| Crystal | Space group | System | Functional | Result |
|---|---|---|---|---|
| TaTe2 | Fmm2 | - | MS1 | density of states within about 0.2 eV of the Fermi energy 0.855 states/eV per atom; ⟨vF⟩ 2.845 10⁵ m/s |
| ZrFe5B2 | Immm | spins ferromagnetic | r2SCAN | density of states within about 0.2 eV of the Fermi energy 0.332 states/eV per atom; spin polarization ratio near the Fermi energy 3.25 %; largest local magnetic moment (spin contribution) 2.443 μB |
| ordered Hf0.5Ti0.5Rh3 | P4/mmm, tetragonal | - | r2SCAN+SOC | density of states within about 0.2 eV of the Fermi energy 0.855 states/eV per atom |
| Zr2TiNbSi4 | Pm | - | PBEsol | density of states within about 0.2 eV of the Fermi energy 0.436 states/eV per atom |